Calculated properties

Task: estimate the r²SCAN+D4 result for LuGeSe3 (space group P21/c, no. 14).
Answer: bulk elastic modulus 50 GPa

Task: estimate the r2SCAN result for Sr3(BO3)P (space group P63/mmc, no. 194).
Answer: bulk elastic modulus 61 GPa

Q: What does r2SCAN give for Hf16AgC12S8 (space group P-3m1)?
A: The bulk elastic modulus is 96 GPa.

Q: What does r2SCAN give for Hf5Ge4 (space group P41212, no. 92)?
A: The bulk elastic modulus is 141 GPa.

Q: What does r²SCAN+U give for Ca3MoO6 (space group Ia-3, no. 206)?
A: The bulk elastic modulus is 120 GPa.

Task: estimate the r2SCAN result for sodium disilicate (space group P2/c, no. 13).
Answer: bulk elastic modulus 55 GPa

Q: What does r2SCAN give for GaTa3Se6 (space group P6322, no. 182)?
A: The bulk elastic modulus is 36 GPa.

Task: estimate the r2SCAN result for SnTa3O6 (space group P63, no. 173).
Answer: bulk elastic modulus 90 GPa

Task: estimate the r2SCAN result for BiGeSbO6 (space group P312, no. 149).
Answer: bulk elastic modulus 159 GPa

Task: estimate the r2SCAN result for Sc4InSe6 (space group Cmcm).
Answer: bulk elastic modulus 52 GPa

Q: What does r²SCAN+U give for CaCdFeGaO5 (space group P212121, no. 19)?
A: The bulk elastic modulus is 145 GPa.

Experimentally, LaCuO2 (delafossite, rhombohedral, R-3m) has a bulk modulus of 154 GPa (powder, high-pressure XRD).
Q: What does r2SCAN give for LaCuO2 (space group P63/mmc, no. 194)?
A: The bulk elastic modulus is 108 GPa.

Task: estimate the r2SCAN result for La2Ac2AlN3 (space group I4mm, no. 107).
Answer: bulk elastic modulus 81 GPa

Q: What does r²SCAN+rVV10 give for CsHf2Ti4GaSi9Te2 (space group Pmm2, no. 25)?
A: The bulk elastic modulus is 98 GPa.

Task: estimate the PBEsol result for Zr2Pt7Au (space group Amm2, no. 38).
Answer: bulk elastic modulus 242 GPa

Q: What does r2SCAN give for Cs4Li4Cu2Ga2Se5S3 (space group P1, no. 1)?
A: The bulk elastic modulus is 28 GPa.